DFT results

We ran r²SCAN, harmonic on SrHgS2 (R-3m) (element: Sr) and found that its lowest zone-center optical phonon frequency (r2SCAN, negative if imaginary) is 67 1/cm, its frequency of the top phonon branch at Γ at the r2SCAN level, ignoring LO-TO splitting is 374 1/cm, its softest cell-doubling zone-boundary phonon in r2SCAN (imaginary frequencies given as negative) is -11 1/cm, its r2SCAN most negative phonon frequency (0 if no imaginary modes) is -11 1/cm and its maximum phonon frequency (r2SCAN) is 416 1/cm. When LiSrBi (P4/nmm, tetragonal) (element: Sr) is calculated with r²SCAN, harmonic, the lowest zone-center optical phonon frequency (r2SCAN, negative if imaginary) is 58 1/cm, the frequency of the top phonon branch at Γ at the r2SCAN level, ignoring LO-TO splitting is 340 1/cm, the softest cell-doubling zone-boundary phonon in r2SCAN (imaginary frequencies given as negative) is 34 1/cm, the r2SCAN most negative phonon frequency (0 if no imaginary modes) is 0 1/cm, the maximum phonon frequency (r2SCAN) is 344 1/cm and the r²SCAN mean phonon frequency is 152 1/cm. When Sr3BiN (Pm-3m, cubic) (element: Sr) is calculated with r²SCAN, harmonic, the lowest zone-center optical phonon frequency (r2SCAN, negative if imaginary) is 72 1/cm, the frequency of the top phonon branch at Γ at the r2SCAN level, ignoring LO-TO splitting is 236 1/cm, the softest cell-doubling zone-boundary phonon in r2SCAN (imaginary frequencies given as negative) is 37 1/cm, the r2SCAN most negative phonon frequency (0 if no imaginary modes) is 0 1/cm, the maximum phonon frequency (r2SCAN) is 407 1/cm and the r²SCAN mean phonon frequency is 142 1/cm.